r²SCAN run on Sr3MgSiN4 (space group Pnna) finished: conduction-band effective mass = 0.42 m_0
r2SCAN+rVV10 run on Sb3O6TeCl (space group Cm) finished: conduction-band effective mass = 0.95 m_0
r2SCAN+rVV10 run on C6H24Cl6N3Sb (space group P-1) finished: conduction-band effective mass = 10.00 m_0
r2SCAN+U run on Mn3Cr3O8 (space group C2/m) finished: conduction-band effective mass = 2.00 m_0
r2SCAN+rVV10 run on Y2BiGaS6 (space group P21/m) finished: conduction-band effective mass = 0.73 m_0
r2SCAN+rVV10 run on BaHoAuTe3 (space group Cmcm) finished: conduction-band effective mass = 0.67 m_0
r²SCAN run on Cs2CaTa2O7 (space group I4/mmm) finished: conduction-band effective mass = 0.48 m_0
r2SCAN+rVV10 run on Ag2AsPSe4 (space group P1) finished: conduction-band effective mass = 0.55 m_0
r²SCAN run on NiCo4VS8 (space group R3m) finished: conduction-band effective mass = 1.00 m_0
r²SCAN run on Mg2ZnNpO6 (space group R3) finished: conduction-band effective mass = 3.40 m_0
r2SCAN+U run on Mg3Ni5O8 (space group R-3m) finished: conduction-band effective mass = 1.70 m_0
r²SCAN run on orthorhombic Ca2Ge finished: conduction-band effective mass = 0.31 m_0